DFT results

crystal & functional & minimum adatom–Co distance at the TS of the lowest-barrier hop [angstrom] & height h at the TS of the most favorable hop, above the top atom of the clean surface [angstrom] & Bader charge in the transition state (TS) of the easiest hop [e] & magnitude of the Hirshfeld atomic spin population N↑ − N↓ of the adatom at the easiest hop's saddle point [μB] \\
\hline
a single Mg adatom on bare CoSi2(111), ending in a Si-Co-Si trilayer & r²SCAN+rVV10 & 2.44 & 1.68 & 1.33 & 0.00 \\